DFT results

Compound & Space group & Case & Theory & Average volume per atom [Å^3/atom] \\
\hline
CdSnS$_2$ & P4/nmm & external pressure of 2 GPa & rVV10 & 23.4 \\
CoNi$_4$Si$_{10}$ & R-3m & external pressure of 6 GPa & SevenNet-l3i5 (machine-learned potential) & 12.8 \\